First-principles data

Crystal, Case, Theory, Remark, Result
α-cristobalite SiO2(101) at 4.9 single silanols nm⁻² after addition of HCl (4.9 nm⁻²), "one impact of a neutral 25 eV Ar atom, perpendicular incidence, aimed 0.1 Å off the highest Si atom, path 1.42 Å from Cl (2.3 Å above the top) and 0.07 Å from H (0.8 Å above the top), substrate at 0 K, depths from the host's highest atom, positive downward, negative above", r2SCAN molecular dynamics, "the total energy wasn't well conserved; one trajectory, not a mean", kinetic energy carried by the projectile 33.9 fs into the trajectory 15.77 eV; kinetic energy carried by the projectile 41.4 fs into the trajectory 13.61 eV; kinetic energy carried by the projectile 87.5 fs into the trajectory 9.31 eV; kinetic energy carried by the projectile 161.7 fs into the trajectory 0.42 eV; kinetic energy carried by the projectile 304.7 fs into the trajectory 1.13 eV; kinetic energy carried by the projectile 443.7 fs into the trajectory 0.50 eV
"hydroxylated monoclinic HfO2(-111), with 2.3 terminal OH, 2.3 bridging OH and 2.3 H2O per nm²", "one impact of a neutral 50 eV Ar atom, incident along the normal, on a line that passes 1.16 Å from H 0.2 Å above the top and 1.18 Å from O 0.3 Å below the top, slab at 0 K, depths below the host's highest atom, negative above it", r2SCAN molecular dynamics, "the total energy wasn't well conserved; one trajectory, not a mean", kinetic energy carried by the projectile 0.8 fs into the trajectory 50.02 eV; kinetic energy carried by the projectile 5 fs into the trajectory 49.91 eV; kinetic energy carried by the projectile 9.2 fs into the trajectory 48.87 eV; kinetic energy carried by the projectile 13.4 fs into the trajectory 44.26 eV; kinetic energy carried by the projectile 17.8 fs into the trajectory 37.08 eV; kinetic energy carried by the projectile 22.7 fs into the trajectory 34.27 eV
copper (111) after deposition of 9.1 Cl per nm² onto the bare surface, "one impact of a neutral 35 eV Ar atom, 0° incidence, aimed 0.1 Å from the midpoint of the widest opening between the uppermost atoms, line of flight 0.09 Å from a Cu atom lying 0.5 Å beneath the top and 1.39 Å from another Cu atom lying 2.5 Å beneath the top, T_slab = 0 K, depths below the topmost host atom (negative above)", r2SCAN molecular dynamics, "one trajectory, not a mean", kinetic energy carried by the projectile 1 fs into the trajectory 35.06 eV; kinetic energy carried by the projectile 6 fs into the trajectory 35.02 eV; kinetic energy carried by the projectile 11 fs into the trajectory 34.82 eV; kinetic energy carried by the projectile 16 fs into the trajectory 33.79 eV; kinetic energy carried by the projectile 21.4 fs into the trajectory 20.90 eV; kinetic energy carried by the projectile 23.9 fs into the trajectory 5.60 eV
"p(2×2)-reconstructed Si(100) (initially bare, buckled dimers) after an uptake of 16.9 F atoms nm⁻²", "one impact of a neutral 25 eV Ar atom, θ = 0°, aim point 0.1 Å from the topmost Si atom, impact parameters 1.43 Å to F at 0.7 Å above the top and 1.53 Å to F at 0.7 Å above the top, T = 0 K, depth positive below the host's topmost atom and negative above", r2SCAN molecular dynamics, "the total energy wasn't well conserved; one trajectory, not a mean", kinetic energy carried by the projectile 1.2 fs into the trajectory 25.03 eV; kinetic energy carried by the projectile 7.1 fs into the trajectory 24.87 eV; kinetic energy carried by the projectile 13 fs into the trajectory 23.28 eV; kinetic energy carried by the projectile 20.4 fs into the trajectory 13.39 eV; kinetic energy carried by the projectile 24.6 fs into the trajectory 4.30 eV; kinetic energy carried by the projectile 50.2 fs into the trajectory 0.63 eV